PW6B95-D3(BJ)//ωB97X-D3(BJ) predicts that the gas-phase protolysis GeH3OCH3 + CH3OH → GeH2(OCH3)2 + H2 has a reaction enthalpy at 298 K of -35.8 kJ/mol.
G0W0@ωB97X-D3(BJ)//ωB97X-D3(BJ) gives gaseous RuCpCl (name: chloro(cyclopentadienyl)ruthenium) (remark: not checked against measurements) a binding energy of occupied level 1 (counted from the highest, with levels of like energy grouped) of 8.1 eV, a binding energy of occupied level 2 (counted from the highest, with levels of like energy grouped) of 8.3 eV, a binding energy of occupied level 3 (counted from the highest, with levels of like energy grouped) of 10.3 eV, a binding energy of occupied level 4 (counted from the highest, with levels of like energy grouped) of 11.1 eV, a binding energy of occupied level 5 (counted from the highest, with levels of like energy grouped) of 11.2 eV and a binding energy of occupied level 6 (counted from the highest, with levels of like energy grouped) of 11.9 eV.
harmonic transition-state theory on optB88-vdW//rev-vdW-DF2 gives Al(CH3)Cl* → Al(CH3)* + Cl*, Al/Cu-terminated θ-CuAl2(101) (remark: the same calculation in rev-vdW-DF2 missed its lab check on barriers) a log10 of the forward rate constant in s⁻¹ (200 °C) of 8.4, a log10 of the forward rate constant in s⁻¹ (300 °C) of 9.1, a log10 of the forward rate constant in s⁻¹ (400 °C) of 9.5 and a log10 of the backward rate constant in s⁻¹ (300 °C, per site at unit coverages) of 9.6.
PBEsol on rescaled r2SCAN geometries gives the Cl-H pair (Cl on Mo's site and interstitial H) in Mo (Im-3m) (108-site supercell, 2.89 Å apart, sharing no host neighbours, H beside 4 Mo) (remark: not checked against measurements) a binding energy (positive if they attract) of 0.287 eV.
transition-state theory on ωB97M-V//r2SCAN+rVV10 predicts that the ligand transfer F* + Htfac → tfac* + HF (tfac = trifluoroacetylacetonate), which hands tfac to a top Zn atom (originally bonded to 4 F and 1 O) on (10-10) surface of fluorinated wurtzite-type ZnO, 11.9 F atoms/nm² (surface unit cell of 1.34 nm²) (remark: r2SCAN+rVV10 missed its lab check on barriers; a higher saddle may lie on the way; the barrier may be largely the molecule's release from another site; the products lie above the transition state; the surface is metastable, as it has a lower form) has a log10 of the rate constant of crossing the barrier in s⁻¹ (from the adsorbed state, 150 °C) of 6.3, a log10 of the rate constant of crossing the barrier in s⁻¹ (from the adsorbed state, 250 °C) of 7.4 and a log10 of the rate constant of crossing the barrier in s⁻¹ (from the adsorbed state, 350 °C) of 8.1.
r2SCAN+rVV10 predicts that a Cl atom (bonded to Al; accepting 2 H bonds from N) of intact adsorbed AlMe2Cl on TiN(111) with a full NH adlayer extending the nitrogen sublattice (adsorption density 1.08 nm⁻²) (remark: an idealized termination; a bond of the surface opens) has a bond length Cl-Al of 2.25 Å, a shortest hydrogen-bond length from H to its acceptor (accepted from N) of 2.21 Å and a height above the adsorbate-free surface's top heavy atom of 2.8 Å.
r2SCAN molecular dynamics gives the recoil ejection of Al from the surface of initially adsorbate-free Al(100) slab with F added at an areal density of 12.6 nm⁻² (kick along the outward normal to the Al atom, which has 6 Al-F and 2 Al-Al bonds to the surface and lies 1.16 Å below the highest atom, 1.27 nm² cell at 0 K, one trajectory after a recoil of 13.11 eV) a gain in potential energy (at 62.16 fs) of 7.47 eV, a gain in potential energy (at 73.31 fs) of 8.87 eV, a gain in potential energy (at 89.49 fs) of 8.62 eV, a gain in potential energy (at 108.47 fs) of 8.62 eV and a gain in potential energy (at 131.36 fs) of 9.81 eV.
ωB97M-V//r2SCAN+rVV10 predicts that the ligand transfer F* + Al(NMe2)3 → NMe2* + AlF(NMe2)2, which hands NMe2 to the added Al atom (originally bonded to 5 F) on α-AlF3(01-12) with one extra AlF3 formula unit (surface unit cell of 1.92 nm²) (remark: r2SCAN+rVV10 missed its lab check on barriers; a lower path may exist; no saddle was found; the barrier may be largely the molecule's release from another site; the product has a lower form) has an activation barrier (from the adsorbed state) of 2.88 eV.
r2SCAN meta-GGA gives an O vacancy near the interface of amorphous SiO2 on β-Ga2O3(-201) (1.3 Å into the amorphous SiO2 from interface 2, at a site bonded to 2 Si, Fermi level at the VBM of β-Ga2O3, against O2 molecules) (remark: one site in one model; not checked against measurements) a formation energy (charge +2) of 0.64 eV, a formation energy (charge +1) of 3.47 eV and a formation energy (charge 0) of 5.47 eV.
r2SCAN+rVV10 gives the reaction WCl4* → WCl3* + Cl* (further dissociation; following WCl5 → WCl4* + Cl*; the grafted W is bonded to three Pt of the surface) on clean (111) surface of Pt (surface cell area 1.07 nm²) (remark: its electronic state is in doubt) a zero-point correction to the activation barrier of -0.01 eV and a zero-point correction to the reaction energy of 0.00 eV.
r2SCAN+rVV10 gives one NH3 molecule in amorphous Si4O5N2 (at one cell's bottleneck, in a ring of 8 Si, 3 N and 5 O atoms, centred 2.03 Å from the nearest atom of the undisturbed glass, closest contact H to O 1.94 Å) (remark: not checked against measurements; a learned potential made the glass; a lower path may be missing) a barrier to permeation (highest point of the easiest path through the glass, relative to the free gas) of 1.48 eV, a barrier to diffusion (highest point of the easiest path through the glass, relative to the lowest site) of 2.34 eV and a zero-point correction to the barrier to permeation of 0.13 eV.
r2SCAN ΔSCF gives a H–P defect pair (H_i–P_Si) in hafnon (hafnium orthosilicate) (charge 0, atom: P with 1 H at 1.39 Å and 4 O at 1.61 to 1.67 Å, part of the defect) (remark: such values missed their lab check, which had only other elements) a core-level P 2p binding-energy shift (relative to P on Si's site at charge +1) of -1.47 eV, an initial-state part of the P 2p shift (relative to P on Si's site at charge +1) of -1.10 eV and a final-state (screening) part of the P 2p shift (relative to P on Si's site at charge +1) of -0.37 eV.
HSE06 on r2SCAN geometries predicts that a Ga atom (neighbours O at 1.86, 1.88, 1.89, 1.94 and 2.14 Å; nearest metal Zn at 2.94 Å; 4.63 Å from the defect) at an O vacancy holding one H (charge 0; as H on metal; the missing O was bonded to 3 Ga; nearest metals Ga at 1.7 Å, Ga at 1.9 Å, Ga at 2.3 Å, Zn at 3.4 Å and Zn at 3.7 Å) in amorphous GaZnO_x (Ga/Zn = 1/2) (remark: a learned potential made the glass; it may ionize in a larger cell; this form is never the stable one in HSE06) has a net s spin on the atom (in its PAW sphere) of 0.007 electrons, a net p spin on the atom (in its PAW sphere) of 0.006 electrons and a net d spin on the atom (in its PAW sphere) of 0.001 electrons.
rev-vdW-DF2//r2SCAN+rVV10 gives the reaction Mg* + 2 F* + Hacnac(g) → Mg vacancy + MgF(acnac)(g) + HF(g) (acnac = 4-iminopent-2-en-2-olate) at a top Mg atom (originally bonded to 5 F) on (110) MgF2 (surface unit cell of 1.58 nm²) (remark: r2SCAN+rVV10 missed its lab check on which materials etch) an overall reaction energy per atom removed of 4.89 eV.
G0W0@ωB97X-D3(BJ)//ωB97X-D3(BJ) gives gaseous RhOI2 (name: diiodooxorhodium) (remark: not checked against measurements) a binding energy of occupied level 13 (counted from the highest, with levels of like energy grouped) of 12.7 eV, a binding energy of occupied level 14 (counted from the highest, with levels of like energy grouped) of 13.9 eV, a binding energy of occupied level 15 (counted from the highest, with levels of like energy grouped) of 14.9 eV, a binding energy of occupied level 16 (counted from the highest, with levels of like energy grouped) of 15.3 eV, a binding energy of occupied level 17 (counted from the highest, with levels of like energy grouped) of 15.6 eV and a binding energy of occupied level 18 (counted from the highest, with levels of like energy grouped) of 15.9 eV.
r2SCAN meta-GGA gives Al-site Ru at the Σ11 (113) symmetric grain boundary ([1-10] tilt axis) of L12-type Al3Sc (solute on the Al site 3.8 Å away from the interface plane, boundary area of 1.11 nm² per solute atom) (remark: not checked against measurements) a segregation energy from a substitutional site in bulk Al3Sc (negative if bound) of 0.33 eV.
r2SCAN meta-GGA gives an O atom (bonded to 3 In and 1 Zn; 2.92 Å from the defect) at an O vacancy holding one H (charge -1; as H on metal; the missing O was bonded to 3 In and 1 Zn; nearest metals In at 2.1 Å, In at 2.1 Å, Zn at 2.2 Å, In at 2.6 Å and Zn at 3.7 Å) in amorphous 10:1:1 indium-gallium-zinc oxide (remark: such values missed their lab check; a learned potential made the glass; it may ionize in a larger cell; metals trap two of the electrons, and in HSE06 such forms are almost never as stable as charge +1) a quadrupole coupling C_Q of ¹⁷O of 2.75 MHz and a field-gradient asymmetry η of 0.21.
HSE06+D3(BJ) predicts that a near-interface W vacancy in the amorphous HfO2/monolayer WS2 stack (interface 2, 3.1 Å into the single-layer WS2, bonded to 6 S) (remark: one site in one model; includes a wider rearrangement of the stack; not converged with the cell's size; this method missed its lab check; includes rebonding) has a vertical level above valence band of monolayer WS2 (charge +3 to +2) of 0.37 eV, a relaxation energy after the vertical transition (charge +3 to +2) of 0.01 eV, a vertical level above valence band of monolayer WS2 (charge +2 to +3) of -0.33 eV, a relaxation energy after the vertical transition (charge +2 to +3) of 0.68 eV and a mass-weighted displacement ΔQ between the charge states (+3/+2) of 11.3 amu^½ Å.
PBEsol ΔSCF on r2SCAN+rVV10 geometries gives an Al atom (bonded to 3 C, and to O of the surface) of intact adsorbed AlEt3 on dried non-crystalline SiO2 with strained, surface-exposed Si and free OH at an areal density of 1.4 nm⁻² (adsorption density 0.69 nm⁻²) (remark: its lab check passed, but had no case like this; one small patch, and a learned potential made the glass; the surface is metastable, as it has a lower form; its calibration, in a metal, may not carry over; at best metastable, as a reacted form is lower) a core-level Al 2p3/2 binding energy (from the vacuum level of the adsorbate-free surface, calibrated to one measured line) of 77.55 eV.
r2SCAN ΔSCF gives an added O atom (bonded to 4 Ta at 1.99 to 2.07 Å; 3.2 Å into the electrode from the electrode's outer plane) at interstitial O (3.2 Å into the electrode from the electrode's outer plane) in a stack of TaN(001)–amorphous HfO2–TaN(001) junction with O added at an areal density of 4.8 nm⁻² (remark: atoms' shifts narrowly missed their lab check; one small model of the interface; the stack has a lower, rebuilt form; includes a wider rearrangement of the stack; the shift's zero is unsure by a few tenths of an eV; includes this model's interface dipole) a core-level O 1s binding-energy shift (relative to the mean line 3 to 5.5 Å from the metal in the amorphous HfO2 without the defect) of 0.42 eV.
RPBE//rev-vdW-DF2 gives the reaction IrH(CO)4* → Ir(CO)4* + H* on Ir(111) precovered with 7.8 O per nm² (1.03 nm² cell) (remark: the layer rearranges into a higher form than its reference, and a lower one may exist) an energy of the transition state relative to the gas-phase reactant of 0.85 eV.
PBE0-D3(BJ)//ωB97X-D3(BJ) predicts that the homogeneous gas reaction in which Pt(CH3)2(CO)2 and AlH3 swap ligands to yield PtH(CH3)(CO)2 and AlH2(CH3) (remark: not checked against measurements; a lower saddle may exist) has an activation enthalpy at 298 K (from separated reactants, singlet path) of -39.0 kJ/mol.
r2SCAN meta-GGA predicts that Be migration by the vacancy mechanism in V2N (P-31m) (on V's site, paired with a vacancy of V) (remark: not checked against measurements; a structure wasn't relaxed in its final electronic state) has a solute-vacancy binding energy (positive if they attract) of 0.41 eV.
HSE06 hybrid DFT predicts that a Pt dopant on an Al site (PtAl) in α-aluminium oxide (R-3c, #167) (spin-polarized, total moment 1 μB at charge state -2 and 0 μB at charge state -3) (remark: one charge is never the lowest (negative U)) has a mass-weighted displacement ΔQ between the charge states (-2/-3) of 4.52 amu^½ Å and a largest displacement of an atom between the charge states (-2/-3) of 0.29 Å.